DFT results

Calculations on Ge impurity in tungsten disilicide (I4/mmm, #139) (chemical-potential range limited by precipitation of the pure elements or by vacancies forming spontaneously, without other compounds as competing phases) with r2SCAN (remark: this method missed its lab check; may not be converged with the cell's size; this route is in doubt) yield an equilibrium activation energy for diffusion by the Si vacancy mechanism, relative to its most stable site (W-rich limit) of 2.15 eV and a Si-rich equilibrium activation enthalpy of diffusion via V_Si, with its most stable site as the zero of energy of 2.61 eV.